DFT results

formula; space group; system; method; remark; result
orthorhombic ordered TaW₀.₇₅Mo₀.₂₅; Pmmm, No. 47; Nb replacing Ta (next to 4 Mo and 4 W), 1 in every 16 substituted; PBEsol; -; density of states within about 0.4 eV of the Fermi energy 0.761 states/eV per atom
HfPdCu; I4mm; -; LDA; doubtful: it includes the strain energy of another functional's geometry; formation energy -0.55 eV per atom
ordered Sr₀.₅Ca₀.₅Ag; -; film with its surfaces parallel to the (110) planes, ca. 11 Å thick; LDA; -; calculated VBM–CBM gap 0.00 eV
monoclinic barium gallium tantalum oxide (BaGaTaO₅); C2/c, No. 15; (110)-oriented surface, thickness t = 10.7 Å; HSE12; doubtful: it includes the strain energy of another functional's geometry; γ_surf 0.66 J m-2
trigonal PtBaTeO₆(112̄0) slab; P312, No. 149; thickness t = 5.3 Å; HISS; doubtful: the cells may differ in a second way, such as a distortion that only some of them made, so their differences needn't come from the stated change; ionisation energy 7.68 eV
tetragonal HgCd₂S₂Se; I4̄m2, No. 119; Te replacing S, 1 in every 10 substituted; PBEsol; -; "calculated largest energy gap near the Fermi level 0.206 eV; calculated gap between the highest occupied and lowest unoccupied levels 0.206 eV"
monoclinic intermetallic Ta₃NbV; C2/m, No. 12; W replacing Ta (next to 2 Nb, 8 Ta and 4 V), 16.7% W doping; r2SCAN; -; "a 13.32 Å; b 4.561 Å; unit cell dimension c 5.606 Å; average of the 14 shortest interatomic distances from the doping site 2.966 Å; volume change per atom -1.526 %"
monoclinic ordered W₀.₂Mo₀.₈Se₂; Cm, No. 8; freestanding sheet, 1-layer; rVV10; -; directionally averaged hole effective mass (harmonic mean) 0.622 mₑ
Y3TaO7; Cmcm; La substituting for Y (8-fold site), 1 in 12; HSE06; -; ΔE_sub -0.09 eV
trigonal AlGeO₃(101̄0) slab; P3̄1m, No. 162; thickness t = 16.8 Å; HSE06; -; electron affinity (EA) 2.77 eV
cubic hafnium indium sulfide (Hf₆In₂S); Fm3̄m, No. 225; (111)-oriented surface, thickness t = 10.5 Å; HSE06; doubtful: it includes the strain energy of another functional's geometry; γ_surf 2.09 J m-2
YbZnPb; -; (10-10) film, about 8 Å thick; TM; -; density of states within about 0.2 eV of the Fermi energy 0.585 states/eV per atom